First-principles data

At the BEEF-vdW on rev-vdW-DF2 geometries level, an ordered monolayer of the amine C12H27N (R-NH2 → RNH2*, R = dodecyl) on clean rutile TiO2(110) (5.23 molecules/nm², 2 per cell) (remark: this kind of calculation missed its lab check; sensitive to the slab's thickness; such changes were mostly too negative; not every molecule is bonded to the surface) shows a WF shift vs. uncoated substrate (flat-band vacuum-level step) of -1.74 eV.